DFT-PBEsol predicts that the (11-20) surface plane of titanium cobalt nickel silicide Ti2Co2NiSi4 [P3m1] (d_slab = 7.5 Å) has a surface energy of 2.0 J/m².
DFT-PBEsol predicts that InP3 [R-3m] (remark: doubtful) has a density of states within about 0.4 eV of the Fermi level of 0.141 states/eV per atom.
SevenNet-l3i5 (machine-learned potential) gives the neutral V(O) defect (4-fold site) in lanthanum yttrium oxide LaYO3 [P3m1] (30-atom simulation cell, with respect to the elemental phases) a defect formation energy of 6.5 eV.
DFT (LDA) predicts that the (010) surface plane of palladium sulfide PdS2 [Pbca] (d_slab = 5.6 Å) has a mean distance to the nearest neighbour of 2.150 Å, a distance between the film's outermost nuclei of 4.302 Å and a shortest distance between two atoms of 2.092 Å.
DFT-r2SCAN predicts that the Al(Ge) defect (site 2 of 3) in SnGe3Si2N8 [Pm] (1 out of 6) has a largest spin moment on one atom of 0.148 μB.
DFT-PBE predicts that the Ni(Ag) defect in LiAg2 intermetallic [P-3m1] (1 out of 18) (remark: doubtful) has a density of states within about 0.4 eV of the Fermi level of 0.350 states/eV per atom.
DFT-PBE predicts that the (110) surface plane of cubic KBH4 [F-43m] (d_slab = 9.5 Å) has an electron affinity of 1.2 eV.
DFT (LDA) gives the magnesium mercury zinc oxide Mg3HgZn2O6 [P1] a calculated band gap of 0.7 eV.
mBJ predicts that a neutral As vacancy in NaZnAs [P4/nmm] (24-atom cell) (remark: doubtful: the moment doesn't fit the electron count, so bands are partly filled on this k-mesh) has a net spin moment of the cell of 0.780 μB and a largest spin moment on one atom of 0.051 μB.
r2SCAN+rVV10 predicts that the As(Se) defect (site 1 of 2) in Mo2SSe2Te [P3m1] (doped with 12.5% arsenic) has a calculated gap between filled and empty levels of 0.000 eV.
DFT-PBEsol predicts that the (11-20) surface plane of silver gallium oxide AgGaO2 [P3m1] (d_slab = 6.3 Å) has a surface energy of 0.2 J/m².
DFT-PBEsol gives Ti2N2O [Cmc21] a lattice constant a of 10.03 Å, a lattice constant b of 5.981 Å, a lattice constant c of 5.427 Å, a density of 2.853 g/cm³, a mean distance to the nearest neighbour of 1.843 Å and a shortest distance between two atoms of 1.811 Å.
r2SCAN+rVV10 gives a 2D form of Sn2S3Se [Cm] (1 monolayer) a mean electron mass of 0.35 electron masses.
DFT (LDA) gives the C(N) defect (site 2 of 4) in alpha-Si3N4 (1 out of 16) a lattice constant a of 7.814 Å, a lattice constant c of 5.533 Å, a mean distance from the doped site to its 3 nearest neighbours of 1.802 Å and a change in volume per atom of 1.146 %.
optB86b-vdW gives W3MoTe4Se4 [Pm] (remark: doubtful: it includes the strain energy of another functional's geometry) an energy of formation of -0.3 eV per atom.
DFT-r2SCAN predicts that the (001) surface plane of B19 TiPd (d_slab = 9.8 Å) has a work function of 4.0 eV.
DFT-PBEsol gives the neutral V(Mo) defect (site 2 of 3) in tungsten molybdenum telluride WMo3Te8 [Pmm2] (24-atom simulation cell, with respect to the elemental phases) (remark: doubtful: it includes the strain energy of another functional's geometry) a defect formation energy of 3.3 eV.
DFT-PBEsol predicts that the (010) surface plane of CoFe intermetallic [Imma] (d_slab = 7.9 Å) has a calculated band gap of 0.0 eV. Measurements on bulk CoFe (phase not stated) find a band gap of 0 eV (metallic, no gap).
DFT-r2SCAN gives a (100)-cut slab of SiO2 (thickness ≈ 8 Å) an electron affinity of 3.7 eV.
WC predicts that the (110) surface plane of WMo6 intermetallic [C2/m] (d_slab = 8.7 Å) (remark: doubtful: it includes the strain energy of another functional's geometry) has a surface energy of 3.3 J/m².
PBEsol+D3(BJ) gives the Ga(Sn) defect in CdI2-type SnSe2 (1 out of 9) (remark: doubtful: it includes the strain energy of another functional's geometry) a substitution energy of 0.6 eV.
DFT (LDA) gives the neutral V(Cr) defect in gold chromium oxide AuCrO2 [C2/m] (simulation box of 32 atoms) a mean outward shift of the defect site's first shell of neighbours of 0.172 Å and a largest shift of a host atom of 0.195 Å.
PBE+D3(BJ) gives the Nb(W) defect (next to 6 S) in W2Mo2S7Te [P3m1] (1 out of 6) a calculated gap between filled and empty levels of 0.000 eV.
revPBE predicts that LaSn2Pb [P4/mmm] (remark: doubtful: it includes the strain energy of another functional's geometry) has an energy of mixing from LaSn3 and LaPb3 in the Pm-3m structure of 7.060 meV/atom.
PET-OMAD-S (machine-learned potential) gives the (0001) surface plane of ScHf3 intermetallic [P6_3/mmc] (d_slab = 5.0 Å) a surface energy of 1.4 J/m².
r2SCAN+D3(BJ) gives the scandium aluminum nitride Sc2AlN3 [C2/m] a mean electronic relative permittivity of 7.941.
DFT-PBEsol gives CoCdAs [P4/nmm] a transverse speed of sound in a polycrystal of 2.087 km/s and an elastic Debye temperature of 276.5 K.
LAK predicts that MgCr2Se4 [Fd-3m] has a largest spin moment on one atom of 3.183 μB.
PET-MAD-S 1.6 (machine-learned potential) gives the (100) surface plane of cesium silver fluoride CsAgF3 [I4/mcm] (d_slab = 9.5 Å) (remark: doubtful) a surface energy of 0.4 J/m².
DFT-PBE gives the (010) surface plane of SrTaNO2 [Pmc2_1] (d_slab = 17.2 Å) (remark: doubtful: it includes the strain energy of another functional's geometry) a surface energy of 1.8 J/m².
DFT-PBEsol gives In4B2As3P3 [P1] a volume of 21 Å³ per atom.
DFT-r2SCAN predicts that the Si(P) defect in beta-Li3PO4 (1 out of 4) has a net spin moment of the cell of 1 μB and a largest spin moment on one atom of 0.216 μB.